{"formula": "a Ga dangling bond (backed by three N) near the interface of HfO2 on GaN(0001)", "case": "0.7 Å into the GaN from interface 1, the Ga face, (0001), of GaN against HfO2, total charge +1, reaction: Ga-H + H on an anion → bare Ga + H2", "xc": "HISS", "remark": "one path at one site in one model; not checked against measurements", "initial-state energy relative to an isolated neutral dangling bond, gas-phase H₂ and a hole at the valence-band maximum of GaN [eV]": -3.90, "ETS relative to isolated DB⁰ + H₂(g) + h⁺ at the GaN VBM [eV]": -2.96, "product-state energy referenced to the neutral dangling bond alone, gaseous H₂ and a hole at the valence band edge of GaN [eV]": -3.46}
{"formula": "Ga DB backed by three N atoms near the interface of Si₃N₄ with the polar faces of GaN", "case": "0.6 Å into the GaN from interface 1, the Ga face, (0001), of GaN against Si3N4, total charge +1, reaction: Ga-H + H on an anion → bare Ga + H2", "xc": "r2SCAN", "remark": "one path at one site in one model; not checked against measurements", "initial-state energy relative to an isolated neutral dangling bond, gas-phase H₂ and a hole at the valence-band maximum of GaN [eV]": -2.91, "ETS relative to isolated DB⁰ + H₂(g) + h⁺ at the GaN VBM [eV]": -1.58, "product-state energy referenced to the neutral dangling bond alone, gaseous H₂ and a hole at the valence band edge of GaN [eV]": -1.93}